According to HSE06 hybrid DFT, Ca2LaTaO6 (space group Pc, monoclinic) has a calculated band gap of 5.76 eV.